Calculated properties

formula, space group, case, measured, theory, long-wave refractive index by independent particles, long-wave birefringence by independent particles
TiOBr2, "Imm2, No. 44", "gap: HSE06, wavelength: 589, thickness: 500", -, "r²SCAN with independent particles and HSE06's gap, at long wavelengths", 2.18, 0.156
Rb2Te2, "Pbam, No. 55", "gap: HSE06, wavelength: 500, thickness: 500", -, "r²SCAN+rVV10 with independent particles and HSE06's gap, at long wavelengths", 2.38, 0.659
CsNbO2F2, P4/mmm, "gap: HSE06, wavelength: 589, thickness: 500", -, "r²SCAN+rVV10 with independent particles and HSE06's gap, at long wavelengths", 1.90, 0.320
SiSe2, I-42d, "gap: HSE06, wavelength: 589, thickness: 500", -, "r²SCAN+rVV10 with independent particles and HSE06's gap, at long wavelengths", 2.50, 0.086
K4MgMoN4, "I222, No. 23", "gap: HSE06, wavelength: 589, thickness: 500", -, "PBEsol with independent particles and HSE06's gap, at long wavelengths", 2.12, 0.213
YTeCl, "P4/nmm, No. 129", "gap: HSE06, wavelength: 589, thickness: 500", -, "r²SCAN with independent particles and HSE06's gap, at long wavelengths", 2.84, 0.198
Sr2H2ICl, "P4mm, No. 99", "gap: HSE06, wavelength: 1064, thickness: 500", -, "r²SCAN with independent particles and HSE06's gap, at long wavelengths", 1.90, 0.001
NbS2ICl, P-1, "gap: HSE06, wavelength: 1550, thickness: 500", -, "r²SCAN with independent particles and HSE06's gap, at long wavelengths", 2.52, 0.242
c-BAs, -, "gap: HSE06, wavelength: 589, thickness: 500", "refractive index = 3.29 (zincblende, 298 K)", "r²SCAN with independent particles and HSE06's gap, at long wavelengths", 2.91, 0.000
ordered TlI1.5Br0.5, "I4mm, No. 107", "gap: HSE06, wavelength: 1550, thickness: 500", -, "r²SCAN+rVV10 with independent particles and HSE06's gap, at long wavelengths", 2.54, 1.033
Na3Br3(ClO2)2, "C2/m, No. 12", "gap: HSE06, wavelength: 589, thickness: 500", -, "r²SCAN with independent particles and HSE06's gap, at long wavelengths", 1.86, 0.587
KYHgTe3, "Cmcm, No. 63", "gap: own, wavelength: 2000, thickness: 500", -, "r²SCAN+rVV10 with independent particles and r²SCAN+rVV10's gap, at long wavelengths", 2.86, 0.219